Simulation summary

| crystal | space group | theory | result |
|---|---|---|---|
| As$_2$CaLaNi$_2$ | P-3m1 | HSE06 hybrid DFT | enthalpy of formation -1.08 eV per atom |
| ordered Hg$_{0.25}$Zn$_{0.75}$Se$_{0.25}$Te$_{0.75}$ | Pmm2 | WC | calculated band gap 0.20 eV |